[RPBE//r2SCAN+rVV10] initially bare Rh(100), after adsorbing 7.0 S per nm², 1.15 nm² cell (remark: its electronic state is in doubt; r2SCAN+rVV10 missed its lab check on level shifts; r2SCAN+rVV10's magnetism here may be an artefact): work function = 4.94 eV, change in work function from the unmodified surface = 0.02 eV
[rev-vdW-DF2] bare Cu(100), ordered monolayer of the carboxylic acid C13H10O2 (R-COOH → RCOO* + ½ H2, R = biphenyl-4-yl), 4.51 molecules per nm², 2 per cell (remark: not checked against measurements): reaction energy per molecule (from the uncoated surface and the gas, negative if favourable) = -1.61 eV, reaction energy per area (from the uncoated surface and the gas, negative if favourable) = -7.3 eV/nm², work function of the uncoated surface = 4.81 eV
[r2SCAN+rVV10//rev-vdW-DF2] Al(CH3CH(CH2)CH3)3 adsorbed on Al/Sc-terminated Al3Sc(111) precovered with 2.0 (MeCp) per nm², 2.03 nm² cell (remark: the same calculation in rev-vdW-DF2 missed its lab check on clean surfaces): adsorption energy (negative if bound) = -1.41 eV
[r2SCAN+rVV10//rev-vdW-DF2] AlCl3* → AlCl2* + Cl* on Al/Ru-terminated RuAl(110) (remark: the same calculation in rev-vdW-DF2 missed its lab check; it probably has a faster way to split; the slab's lower magnetic state isn't used): activation barrier from the adsorbed reactant = 0.11 eV, energy of the transition state relative to the gas-phase reactant = -2.49 eV
[HSE06 ΔSCF on HSE06+D3(BJ) geometries] a-SiO2 on monolayer MoS2, added F atom (bonded to 3 Mo at 2.17 to 2.21 Å; 1.9 Å into the monolayer MoS2 from the interface) at an S vacancy with added 2 F (charge +2; 1.2 Å into the monolayer MoS2 from the interface) in a stack (remark: atoms' shifts narrowly missed their lab check; one small model of the interface): core-level F 1s binding energy (from the valence band maximum of monolayer MoS2, calibrated to one measured line) = 685.54 eV
[HSE06+D3(BJ)] extra hydrogen atom in an interstitial position near the boundary between Al2O3 (amorphous) and WSe2 (monolayer), 0.4 Å into monolayer WSe2 from interface 2, bonded to 1 O in charge state +1 and to 1 Al in charge state -1 (remark: one site in one model; a metastable level; includes a wider rearrangement of the stack; not converged with the cell's size; a charge may be bound only by the small cell; this method missed its lab check): transition level above valence band of monolayer WSe2 (0/-1) = 0.06 eV, transition level below conduction band of monolayer WSe2 (0/-1) = 1.69 eV, transition level above valence band of amorphous Al2O3 (0/-1) = 2.26 eV, transition level below conduction band of amorphous Al2O3 (0/-1) = 3.18 eV
[HSE06 on r2SCAN geometries] amorphous gallium-zinc oxide (1:5 Ga:Zn), Ga atom (neighbours O at 1.86, 1.92 and 2.05 Å; H at 1.71 Å; nearest metal Ga at 2.58 Å; 1.43 Å from the defect) at an O vacancy holding one H (charge -1; as H on metal; the missing O was bonded to 2 Ga and 1 Zn; nearest metals Ga at 1.4 Å, Ga at 1.6 Å, Zn at 1.7 Å, Zn at 3.2 Å and Zn at 3.3 Å) (remark: such values missed their lab check; a learned potential made the glass; it may ionize in a larger cell; metals trap two of the electrons, and in HSE06 such forms are almost never as stable as charge +1): quadrupole coupling C_Q of ⁷¹Ga = 9.4 MHz, field-gradient asymmetry η = 0.80
[r2SCAN on r2SCAN+rVV10 geometries] hydroxylated α-cristobalite SiO2(101) (single silanols, 4.9 OH/nm²), adsorbed product of the step O-GaMe2* + O3 → O-GaMe(OOOMe)* (earlier: GaMe3 binds at O-H and loses Me as CH4), θ = 0.61 nm⁻² (remark: the product may have lower forms): shift of the vacuum level by the adsorbate (relative to the adsorbate-free surface) = 0.01 eV
[PBEsol on HSE06 geometries] gallium(III) arsenide (GaAs), H_i–As_Ga complex, charge 0, spin 1/2, about C3v symmetry, nucleus: Ga with 4 As at 2.44 to 2.46 Å and 1 H at 2.62 Å, 2.46 Å from the atom with the most spin, mean of 3 alike (remark: this charge is never the stable one): net spin on the atom (in its Voronoi cell) = 0.005 electrons
[harmonic transition-state theory on r2SCAN+rVV10//rev-vdW-DF2] splitting of adsorbed BHN(C(CH3)(NCH3))(CH3) into surface-bound BH and N,N'-dimethylacetamidinate fragments on the (0001) face of cobalt, Me-amd: N,N'-dimethylacetamidinate (remark: the same calculation in rev-vdW-DF2 missed its lab check on barriers): log10 of the forward rate constant in s⁻¹ (200 °C) = 6.3, log10 of the forward rate constant in s⁻¹ (300 °C) = 7.6, log10 of the forward rate constant in s⁻¹ (400 °C) = 8.6, log10 of the backward rate constant in s⁻¹ (300 °C, per site at unit coverages) = 9.7
[DFT (LDA)] rutile-structured TiO2 with 2 aluminum substituted for titanium and 1 missing oxygen atom per 8 formula units, lowest arrangement found, (110) film strained 50% of the way to the lattice of RuO2, space group Cm (remark: not checked against measurements; the film keeps a shear from its dopants' order): strain imposed on the film's plane through the basal lattice constant (positive if tensile) = -0.82 %, strain imposed on the film's plane through lattice constant c (positive if tensile) = 2.57 %
[BEEF-vdW on rev-vdW-DF2 geometries] clean Re(0001), ordered monolayer of the phosphonic acid C6H7O3P (R-PO(OH)2 → RPO3H* + ½ H2, R = phenyl), 5.08 molecules/nm², 2 per cell (remark: not checked against measurements): reaction energy per molecule (from the uncoated surface and the gas, negative if favourable) = -1.90 eV, work function of the uncoated surface = 5.24 eV
[HISS + transition-state theory with r2SCAN prefactors] hydrogen interstitial (H_i) in a-In-Ga-Zn-O with In:Ga:Zn = 2:1:1, S7 (171-atom structural model) (remark: a learned potential made the glass; the activation energy is too high, to judge by measurements): log10 of the defect's diffusivity in cm²/s (charge +1, at 100 °C) = -15.6, log10 of the defect's diffusivity in cm²/s (charge +1, at 200 °C) = -12.7, log10 of the defect's diffusivity in cm²/s (charge +1, at 300 °C) = -10.8, log10 of the defect's diffusivity in cm²/s (charge +1, at 400 °C) = -9.4
[DFT (r2SCAN)] gallium(III) nitride (GaN), V_N–P_N complex, total spin moment of 0 μB in the +1 charge state and 1 μB in the 0 charge state, with a metastable structure in the +1 charge state: mass-weighted displacement ΔQ between the charge states (+1/0) = 2.98 amu^½ Å, largest displacement of an atom between the charge states (+1/0) = 0.19 Å
[HSE06 + transition-state theory with r2SCAN prefactors] F on O's site in amorphous In-Ga-Zn oxide (In:Ga:Zn = 5:1:6), mean over sites (remark: a learned potential made the glass; not checked against measurements; a lower hop is often missed; one hop doesn't show how mobile it is): log10 of the lowest-barrier hop's rate per second (charge +1, F moves to another place, at 100 °C) = -10.9, log10 of the lowest-barrier hop's rate per second (charge +1, F moves to another place, at 250 °C) = -4.1, log10 of the lowest-barrier hop's rate per second (charge +1, F moves to another place, at 400 °C) = -0.4
[r2SCAN+rVV10] silver (111) surface, bare before adsorption, with 13.9 × 10¹⁴ O atoms/cm² adsorbed, periodic surface cell, 0.86 nm² in area (remark: a rebuilt layer, which a real surface needn't reach; from a provisional projection): mean ICOHP of the intact back bonds to Ag before the modification (lifted surface Ag bonded to 2 O of the added atoms) = -0.60 eV, mean ICOHP of the intact back bonds to Ag after the modification (lifted surface Ag bonded to 2 O of the added atoms) = -0.31 eV
[PBEsol on r2SCAN geometries] tantalum mononitride (TaN) (P-62m, No. 189), vacancy-mediated migration of Ti, substitutional on the Ta site, paired with V_Ta (remark: not checked against measurements; may not be converged with the cell's size): solute-vacancy binding energy (positive if they attract) = -0.19 eV
[DFT (r2SCAN)] diamond-cubic Ge (Fd-3m), S on Ge's site next to interstitial F, at the measured lattice, charge -1, atom: F with 2 Ge at 1.85 to 2.39 Å, part of the defect: Bader charge of F (ground state) = -0.77 e
[ωB97X-D3(BJ)] activated complex through which GeCl4 and SiF4 exchange ligands in the gas phase to form GeCl3F and SiClF3, on the singlet potential energy surface: magnitude of the imaginary frequency = 102 cm-1, total Hirshfeld charge on the first reactant's atoms = 0.18 e
[LAK on r2SCAN geometries] a-InGaZnO (In:Ga:Zn = 1:4:1), O atom (bonded to 1 In and 2 Ga; 2.65 Å from the defect) at interstitial H (charge -1; as H on metal; nearest metals Ga at 1.8 Å, In at 1.9 Å, Ga at 2.8 Å, Ga at 3.0 Å and Zn at 3.2 Å) (remark: such values missed their lab check; a learned potential made the glass; usually not the lowest form at this charge): quadrupole coupling C_Q of ¹⁷O = 5.67 MHz
[hybrid DFT (HSE06)] amorphous InGaZn4O7 with an amorphous Al2O3 overlayer, O atom (bonded to 3 Al at 1.81 to 1.87 Å; 2.6 Å from the defect's centre; 1.5 Å into the amorphous Al2O3 from the interface) at an O vacancy with added F (charge +1; 1.0 Å into the amorphous InGaZn4O7 from the interface) in a stack (remark: one small model of the interface; includes a wider rearrangement of the stack): intrinsic-atomic-orbital (IAO) charge of O (ground state) = -0.89 e
[r2SCAN ΔSCF on r2SCAN+rVV10 geometries] amine-functionalized monoclinic HfO2(001) bearing 3.8 bridging NH2 and 3.8 bridging OH groups per square nanometer, F atom (in C4F5; bonded to C; F-C 1.36 Å) of reacted hexafluorobutadiene (split into C4F5 (on O) and F (on Hf)), θ = 0.95 nm⁻² (remark: not checked against measurements; the surface is metastable, as it has a lower form; other products may be lower): initial-state part of the F 1s shift (relative to F bonded to C in gaseous C4F6, F-C 1.35 Å) = -0.93 eV
[DFT (r2SCAN)] diffusion of the F interstitial or interstitialcy along the Σ3 (111)[1-10] symmetric tilt grain boundary in rock-salt TiN (remark: not checked against measurements): migration barrier (along [1-10]) = 2.46 eV, migration barrier (along [11-2]) = 2.46 eV, migration barrier in the easiest direction minus the bulk's = 1.32 eV, migration barrier in the easiest direction minus the bulk's, plus the segregation energy = -0.88 eV
[r2SCAN+rVV10] a free-standing (110) film of 6 cation layers cut from tetragonal (P42/nmc) ZrO2, indexed on a 3.6 × 3.6 × 5.2 Å cell, with 2 HF taken up on each face per 26 Å² cell (remark: not checked against measurements; it may have no barrier to the lower form; sensitive to the arrangement of H; only metastable): magnitude of the difference between its faces' vacuum levels = 0.00 eV
[r2SCAN with HSE06 band edges] Zn4SeS3 (P-43m, No. 215), Er_Zn defect, alloy with ordered site occupancies (remark: a charge may not be stable; the host's gap may be too narrow; the carriers may be the host's own; this method missed its lab check; 4f levels left out): transition level above valence band (+1/-1) = 2.96 eV, transition level below conduction band (+1/-1) = 0.07 eV
[hybrid DFT (HSE06)] corundum (aluminium oxide), Mo_Al defect, charge -1, spin 1, about C3 symmetry, nucleus: Al with 6 O at 1.85 to 2.00 Å, 3.57 Å from the atom with the most spin, mean of 3 alike (remark: the isotropic part lacks core polarization): isotropic ²⁷Al hyperfine coupling a = 6.12 MHz, axial ²⁷Al hyperfine coupling b (A∥ = a + 2b) = 0.67 MHz
[DFT (r2SCAN)] titania (TiO2) (P4_2/mnm, No. 136), rutile-type lattice, shear plane (010), shear direction [001], with relaxation of all other stresses (remark: past the first instability in r2SCAN): strain normal to the plane (at 24.5% shear strain) = 3.5 %, strain normal to the plane (at 28% shear strain) = 4.4 %, strain normal to the plane (at 31.5% shear strain) = 5.1 %, strain normal to the plane (at 33.4% shear strain) = 5.4 %, strain normal to the plane (at 35% shear strain) = 5.6 %, strain normal to the plane (at 36.8% shear strain) = 6.3 %
[DFT (r2SCAN)] 4H-carborundum, V_Si–P_Si complex, 4H polytype, charge -2, C1 but nearly Cs symmetry, local vibrational mode: the highest of 3 found about its light atoms, mainly a stretch of C-P: share of the mode's kinetic energy (on a C 1.69 Å from the defect's P) = 0.72, share of the mode's kinetic energy (on the defect's P) = 0.12
[transition-state theory with Eckart tunneling on PW6B95-D3(BJ)//ωB97X-D3(BJ)] gas-phase abstraction Rh(C2H4)2(acac) + Br → Rh(CH3C(O)CHC(CH2)O)(C2H4)2 + HBr, acac: acetylacetonate (remark: not checked against measurements; the pair may be trapped as a complex): log10 of the rate constant in cm³ molecule⁻¹ s⁻¹ (100 °C, high-pressure limit) = -15.1, log10 of the rate constant in cm³ molecule⁻¹ s⁻¹ (200 °C, high-pressure limit) = -14.3, log10 of the rate constant in cm³ molecule⁻¹ s⁻¹ (300 °C, high-pressure limit) = -13.8, log10 of the rate constant in cm³ molecule⁻¹ s⁻¹ (400 °C, high-pressure limit) = -13.4
[HSE06 on r2SCAN geometries] a-InGaZnO (In:Ga:Zn = 3:2:1), In atom (bonded to 6 O at 2.13 to 2.34 Å), quenched structure 7, no defects (remark: such values missed their lab check, which had only other elements; a learned potential made the glass; the sign means little, as η is near 1): quadrupole coupling C_Q of ¹¹⁵In = -85 MHz
[HSE06 at r2SCAN's lattice] gallium(III) phosphide (GaP), Si_Ga–N_P complex, charge 0, C3v symmetry, local vibrational mode: the highest of 2, shared by the defect's N and Si: harmonic wavenumber (64-site cell, one k-point) = 565 cm-1
[B3LYP-D4/C-PCM] second reaction intermediate (IM2) in the aqueous-phase Si–O scission of the SiO2 model cluster Si(OSiH3)F2-OSiH3 by H3PO4, 2 further explicit waters, etchant at 1 mol/L, associative path; at this point: adduct: Si-O distance (bond to the leaving group) = 1.867 Å